Computed values

Calculations on Au2O3 (Fdd2) with DFT-HSE06 yield a computed band gap of 2.52 eV.